Calculated properties

Calculations on AlMe2Cl adsorbed on amorphous HfO2 with 6.7 OH per nm² (adsorbed without dissociation, 0.84/nm²) with r2SCAN+rVV10 (remark: one small patch, and a learned potential made the glass) yield a deformation energy of the surface of 0.64 eV, an adsorbate distortion energy of 0.61 eV, a ΔE_int of the deformed adsorbate and slab of -3.43 eV and a nonlocal vdW term of the adsorption energy of -0.33 eV.